First-principles data

| Compound | System | Method | Remark | Imaginary wavenumber with the rest of the glass held still [cm-1] | Distance from the attacked Si to the leaving C [Å] | Distance from the attacked Si to the molecule's N [Å] | Distance from the molecule's N to the transferred H [Å] | Distance from the leaving C to the transferred H [Å] |
|---|---|---|---|---|---|---|---|---|
| non-crystalline SiCN hydrogenated to 39 at.% H (cell formula Si36N22C28H54) | reaction Si-CH3 + NH3 → Si-NH2 + CH4 of one molecule with one Si-CH3 bond, at the transition state for a single 1.86 Å bond selected for its low TS energy, attacked Si coordinated by 2 N and 2 C, leaving C by 3 H and 1 Si at 110°, 111° and 112° to that bond | r2SCAN+rVV10 | the glass is a bond-switching model | 1249 | 2.32 | 1.87 | 1.21 | 1.50 |